DFT results

## KRbCdFCl3 (Imm2, orthorhombic)
LDA results
harmonic mean of the directional hole effective masses: 1.037 m_e